Simulation summary

Q: What does r²SCAN+rVV10 give for a polar o-phase (Pca21) HfO2 (011) film with 8 layers of metal ions and vacuum on both sides (bulk P ∥ c, 1×2 cell, 3 × [OH⁻(ads) on the +P face, H⁺(ads) on the −P face] per 74 Å² cell) (remark: not checked against measurements; includes the effect of the field from its faces' net charge; it may have no barrier to the lower form; only metastable)?
A: The E_rel with respect to the lowest minimum located for this film is 17 meV per cation.